Compound & Case & Functional & ⁶⁹Ga quadrupole coupling constant [MHz] & Asymmetry parameter η & Integrated spin magnetization in the atom's Voronoi volume [electrons] & p-orbital spin population in the atom's PAW sphere [electrons] & Integrated d spin density inside the atomic PAW sphere [electrons] \\
\hline
alpha-gallium nitride & In$_\text{Ga}$–Li$_\text{Ga}$ complex, charge -1, spin 1/2, about Cs symmetry, nucleus: Ga with 4 N at 1.88 to 1.97 Å, 3.85 Å from the atom with the most spin, mean of 2 alike & HSE06 & -20.2 & 0.06 & -0.001 & -0.001 & 0.001 \\